Simulation summary

a-GaZnO (Ga:Zn = 1:5), Zn atom (bonded to 4 O; 3.84 Å from the defect) at interstitial H (charge -1; as a hydroxyl; nearest metals Zn at 2.4 Å, Zn at 2.5 Å, Zn at 2.5 Å, Zn at 2.8 Å and Zn at 3.1 Å)
functional: LAK on r2SCAN geometries
remark: such values missed their lab check; a learned potential made the glass; it may ionize in a larger cell; metals trap two of the electrons, and in HSE06 such forms are almost never as stable as charge +1
⁶⁷Zn C_Q: 31.9 MHz

sinoite (disilicon dinitride oxide), vanadium incorporated on the Si sublattice, charge 0, spin 1/2, about C1 symmetry, nucleus: Si with 1 O at 1.62 Å and 3 N at 1.71 to 1.73 Å, 2.97 Å from the atom with the most spin
functional: DD-PBE0 on HSE06 geometries
local spin population from Voronoi analysis: 0.003 electrons

hydroxylated wurtzite ZnO(10-10) with 3.0 terminal OH, 3.0 bridging OH and 3.0 H2O per nm², C atom (in C4H12NSi; bonded to 2 H, N and C; one of 2 alike) of the adsorbed product of the step O-H* + SiH2(NEt2)2 → O-SiH2(NEt2)* + HNEt2, adsorbed at an areal density of 0.75/nm²
functional: r2SCAN ΔSCF on r2SCAN+rVV10 geometries
remark: not checked against measurements; the product may have lower forms
C 1s core-electron binding-energy shift referenced to the C with 2 H, N and C neighbours in gas-phase bis(diethylamino)silane: -1.08 eV
initial-state part of the C 1s shift (relative to C bonded to 2 H, N and C in gaseous SiH2(NEt2)2): -0.11 eV
final-state (screening) part of the C 1s shift (relative to C bonded to 2 H, N and C in gaseous SiH2(NEt2)2): -0.97 eV

amorphous In-Ga-Zn oxide (In:Ga:Zn = 10:1:1), O atom (bonded to 3 In and 1 Zn; 3.02 Å from the defect) at an O vacancy with one H 3.3 Å away (charge -1; as H on metal; the missing O was bonded to 2 Ga and 1 Zn; the metals nearest to the vacant site are Ga at 1.6 Å, In at 2.0 Å, Ga at 2.2 Å, Zn at 3.3 Å and In at 3.7 Å)
functional: DFT (r2SCAN)
remark: such values missed their lab check; a learned potential made the glass; it may ionize in a larger cell; metals trap two of the electrons, and in HSE06 such forms are almost never as stable as charge +1; includes a lasting rearrangement of the glass
nuclear quadrupole coupling constant C_Q of ¹⁷O: -1.57 MHz
quadrupolar asymmetry parameter ηQ: 0.16

V_O near the SiO2/4H-SiC interface, polar (0001) and (000-1) faces, d = 3.1 Å into a-SiO2 from interface 1, 4H-SiC(0001) Si face / a-SiO2
functional: TASK
remark: one site in one model; one charge is only metastable; the same calculation in HSE06 missed its lab check
thermodynamic charge-state transition energy (+1/0) measured from the valence band top of 4H-SiC: -0.58 eV

reaction Ru(cymene)(tmm)* + O* → Ru(CH2C(CH)CH2)(cymene)* + OH* on Ru(0001) precovered with 5.0 O per nm², 1.59 nm² cell, cymene: p-cymene, tmm: trimethylenemethane
functional: harmonic transition-state theory on r2SCAN+rVV10//rev-vdW-DF2
remark: the same calculation in rev-vdW-DF2 missed its lab check on clean surfaces' barriers; may be too fast, as any rise to the separated fragments isn't counted
log10 of the forward rate constant in s⁻¹ at 200 °C, per site at unit coverages: 5.2
log10 of the forward rate constant in s⁻¹ at 300 °C, per site at unit coverages: 6.7
log10 of the forward rate constant in s⁻¹ at 400 °C, per site at unit coverages: 7.7

gaseous In(NH2)(NHtBu)2, name: amidobis(tert-butylamido)indium
functional: ωB97X-D3(BJ)
Hirshfeld charge of the indium atom: 0.64 e
Hirshfeld charge of the amido ligand: -0.25 e
Hirshfeld charge on each tert-butylamido ligand: -0.19 e

corundum (aluminum oxide), defect pair of F incorporated on the O sublattice and N incorporated on the O sublattice, charge +1, spin 1/2, about C1 symmetry, nucleus: O with 4 Al at 1.85 to 2.02 Å, 2.64 Å from the atom with the most spin
functional: r2SCAN on HSE06 geometries
¹⁷O quadrupolar coupling constant CQ: 2.37 MHz
local spin population from Voronoi analysis: 0.042 electrons